According to optB88-vdW, CoAs<sub>2</sub> (Pa-3, cubic) has an average DOS within approximately ±0.4 eV of the Fermi level of 0.907 states/eV per atom and a total energy with respect to the P21/c structure of 171.7 meV per atom.
At the vdW-DF-C09 level, TiMo2ReS8 (Imm2) shows an average DOS within approximately ±0.4 eV of the Fermi level of 0.188 states/eV per atom.
According to PBE, Zn<sub>3</sub>Ge<sub>3</sub>P<sub>4</sub>Br<sub>4</sub> (Imm2, orthorhombic) has an average DOS within approximately ±0.4 eV of the Fermi level of 0.293 states/eV per atom.
At the PBEsol level, LiScNi2O4 (P4/mmm) shows an average DOS within approximately ±0.4 eV of the Fermi level of 0.440 states/eV per atom.